[r²SCAN+rVV10] anatase-phase TiO2 in which zirconium replaces 3 of the titanium atoms in 8 formula units, single SQS, relaxed to zero stress (remark: this method missed its lab check; these methods wrongly put other TiO2 phases below rutile): energy relative to the rutile phase = -9.7 meV per formula unit
[ωB97M-V/C-PCM//B3LYP-D4] aqueous cleavage of the Si-N bond of Si(OPO(OH)2)(OH)2-NHSiH3 (a cluster model of nitride in phosphoric acid) by water (helped by H3PO4), with 3 extra explicit water molecules and 1 M etchant, via an associative route (remark: this method missed its lab check; ωB97M-V's Si-N barriers are far below those from measured etch rates): Gibbs energy barrier at 25 °C (largest rise from the reactants or any minimum reached first) = 23.6 kJ/mol, log10 of the Eyring rate per bond in s⁻¹ (25 °C, 1 mol/L of etchant) = 8.7
[GGA-PBEsol] zinc blende AlN doped with 25% Er on the cation sites, 0 GPa, Al36Er12N48 quasirandom supercell, single configuration (remark: not checked against measurements): energy relative to the wurtzite phase = 104.1 meV per formula unit
[ωB97M-V//ωB97X-D3(BJ)] gaseous W(CO)3, name: tricarbonyltungsten: W 6s share of the extra electron's orbital in the relaxed anion = 45 %, W 5d share of the extra electron's orbital in the relaxed anion = 11 %, C 2s share of the extra electron's orbital in the relaxed anion = 10 %, C 2p share of the extra electron's orbital in the relaxed anion = 8 %, share of the extra electron's orbital in the relaxed anion that lies outside the free atoms' occupied shells = 24 %, root-mean-square radius of the extra electron's orbital in the relaxed anion = 2.0 Å
[rev-vdW-DF2] *CH2CCH + *O → *CHCCH + *OH on Mo(321): C-H distance in the transition state (breaking bond) = 1.48 Å, H-O distance in the transition state (forming bond) = 1.25 Å, magnitude of the transition state's imaginary frequency (rigid slab) = 1538 cm-1, net Bader charge on the adsorbate in the transition state = -2.28 e, zero-point correction to the forward barrier = -0.12 eV
[HSE06 on r²SCAN geometries] low-density non-crystalline InGaZnO4 (mass density 4.75 g/cm³), O atom (bonded to 2 Ga and 1 Zn; 3.04 Å from the defect) at an O vacancy (charge 0; the missing O was bonded to 2 In and 1 Ga; nearest metals In at 1.5 Å, Ga at 1.9 Å, Zn at 3.0 Å, In at 3.1 Å and Ga at 3.4 Å) (remark: such values missed their lab check; a learned potential made the glass; includes a lasting rearrangement of the glass; the sign means little, as η is near 1): quadrupole coupling C_Q of ¹⁷O = 5.61 MHz
[ωB97X-D3(BJ)] gaseous MoCpMe(CO)⁺, doublet, cation of: carbonyl(cyclopentadienyl)(methyl)molybdenum: shortest Mo-C distance (center to ligand) = 1.998 Å, longest Mo-C distance (center to ligand) = 2.320 Å, C-Mo-C angle = 79 degrees, smallest C-Mo-Cp angle = 107 degrees, largest C-Mo-Cp angle = 175 degrees
[rev-vdW-DF2] adsorbed CHC on Si-terminated PtSi(011), with lattice axes ordered b < a < c, simulation cell of 1.58 nm² in the surface plane (remark: not checked against measurements; the surface itself rearranges): mean formation energy per adsorbate (7.6 per nm², against CH4(g) and H2(g)) = 3.86 eV, mean formation energy per adsorbate (10.1 per nm², against CH4(g) and H2(g)) = 4.06 eV, mean formation energy per adsorbate (10.8 per nm², against CH4(g) and H2(g)) = 4.10 eV
[HSE06 (partly with r²SCAN force constants) + T-matrix and Boltzmann transport] zincblende gallium(III) phosphide (space group F-43m), Y dopant on a Ga site, neutral charge state, defect density 1×10²⁰ cm⁻³ (remark: the same calculation in r2SCAN missed its lab check; from a small supercell, whose images affect the defect strongly): mean phonon-defect scattering rate (0.5 THz) = 0.054 ns⁻¹, mean phonon-defect scattering rate (1 THz) = 1.2 ns⁻¹, mean phonon-defect scattering rate (1.5 THz) = 16 ns⁻¹, mean phonon-defect scattering rate (2 THz) = 230 ns⁻¹, mean phonon-defect scattering rate (3 THz) = 79 ns⁻¹
[r²SCAN] intrinsic stacking fault on (1 1 1) with displacement vector 1/6[1 1 -2] in fcc Au: excess volume per area = 0.05 Å, shortest Au-Au distance = 2.91 Å
[transition-state theory on rev-vdW-DF2//r²SCAN+rVV10] OH-terminated amorphous HfO2 (6.7 OH nm⁻²), reaction Hf(NMe2)4 → HfC8H24N4(H)* (in which the surface's O-H bond parts, with what it took from the surface in brackets; Hf(NMe2)4 = tetrakis(dimethylamido)hafnium) at a full inhibitor layer of 1,2,4-triazole (bound by triazole + OH* → C2H2N3* + H2O; 4.2 per nm²), lateral cell area 1.19 nm², under 10 Pa of gas (remark: not checked against measurements; one patch of a glass that a learned potential made; with estimated vibrations): Arrhenius activation energy of the reaction from the adsorbed state (250 °C) = 0.52 eV, log10 of the rate constant of the reaction from the adsorbed state in s⁻¹ (250 °C) = 8.1, log10 of the reverse rate constant in s⁻¹ (250 °C) = 5.2, log10 of the forward rate per site in s⁻¹, ignoring the reverse reaction (250 °C) = 0.6
[harmonic transition-state theory on optB88-vdW//rev-vdW-DF2] surface step Ti(NH)F3* + H* → Ti(NH)F2* + HF* on the N/Ti-terminated (100) face of TiN (remark: the same calculation in rev-vdW-DF2 missed its lab check on barriers; freeing the products takes more than this barrier; only an estimate, as no saddle converged; a reactant or product has no intact minimum): log10 of the forward rate constant in s⁻¹ (200 °C, per site at unit coverages) = -6.1, log10 of the forward rate constant in s⁻¹ (300 °C, per site at unit coverages) = -2.7, log10 of the forward rate constant in s⁻¹ (400 °C, per site at unit coverages) = -0.2
[r²SCAN] amorphous mixed oxide of indium, gallium and zinc in the atomic proportions 3:2:1, O atom (bonded to 3 In; 3.49 Å from the defect) at an O vacancy (charge +2; the missing O was bonded to 2 In, 1 Ga and 1 Zn; nearest metals Zn at 2.5 Å, In at 2.8 Å, Ga at 2.8 Å, In at 3.3 Å and In at 3.5 Å) (remark: not checked against measurements; a learned potential made the glass; includes a lasting rearrangement of the glass; without the cell's charged background, about 0.2 eV higher per unit of positive charge; with the core hole its sign may differ): initial-state O 1s binding-energy shift (relative to its element's mean in the defect-free film) = -0.19 eV, initial-state O 1s binding-energy shift (relative to the same atom without the defect) = 0.10 eV
[B3LYP-D4/C-PCM] aqueous-phase scission of the tantalum–oxygen bond in TaO(OH)2-OTaO(OH)2 (a molecular model for Ta2O5) by the H2PO4⁻ ion, 3 extra explicit H2O, [etchant] = 1 M, incoming ligand coordinates to the metal first (remark: this method missed its lab check; rough, as its top isn't a saddle; the metal has fewer neighbors than in many solids, so may react far more easily than its film; the metal may hold too few waters; ωB97M-V's barriers on metals are below measured ones; forms with a further bridge, which can be much lower, were left out): Gibbs energy rise at 25 °C (between the two points that set ωB97M-V's barrier) = 46.8 kJ/mol
[RPBE//r²SCAN+rVV10] rearranged form of bare C54-TiSi2(001), lateral cell area of 1.57 nm²: work function = 4.30 eV
[r²SCAN+rVV10] OH-terminated amorphous SiO2 (4.1 OH nm⁻²), reaction O-H* + Si(nPr)Cl3 → O-Si(nPr)Cl2* + HCl (Si(nPr)Cl3 = trichloro(propyl)silane), lateral cell area: 1.45 nm² (remark: one patch of a glass that a learned potential made; the slab has a lower form): H-Cl distance at the transition state (a bond that the reaction forms) = 2.19 Å, Si-O distance at the transition state (a bond that the reaction forms) = 1.95 Å, O-H distance at the transition state (a bond that the reaction breaks) = 0.97 Å, Si-Cl distance at the transition state (a bond that the reaction breaks) = 2.23 Å, lower bound on the transition state's imaginary frequency = 30 cm-1, zero-point correction to the transition-state energy (relative to the separated reactants) = 0.04 eV